Calculated properties

PBEsol run on Y3IrRhPtZn3 in P3, No. 143 finished: density of states within about 0.4 eV of the Fermi level = 0.548 states/eV per atom
r2SCANh run on Cs3GaP2 in P21/c, No. 14, substitutional Si on the Ga site (site 1 of 2), 1 in 8 (remark: doubtful) finished: calculated widest gap near the Fermi level = 0.898 eV